Simulation summary

monoclinic Hf$_{0.5}$Zr$_{0.5}$O$_2$ (P21/c), film constrained in plane to the (001) net of the polar phase, biaxially strained by +3%, own lowest-energy orientation, alloy modeled by one Hf$_{16}$Zr$_{16}$O$_{64}$ SQS by HSE06 on r²SCAN+rVV10 geometries (remark: not checked against measurements) -> shift of the highest occupied level from its position in the polar Pca2_1 film, using anion alignment 0.04 eV, conduction-band offset relative to the polar Pca21 film (anion-aligned) -0.29 eV
ZrO$_2$:Sr (3.12 cat%) in the monoclinic P21/c phase with compensating V_O on 1.56% of sites, film constrained in plane to the (001) net of the polar phase, biaxially strained by +1%, own lowest-energy orientation, alloy modeled by one Zr$_{31}$SrO$_{63}$ SQS by HSE06 on r²SCAN+rVV10 geometries (remark: not checked against measurements) -> shift of the highest occupied level from its position in the polar Pca2_1 film, using anion alignment -0.05 eV, conduction-band offset relative to the polar Pca21 film (anion-aligned) 0.15 eV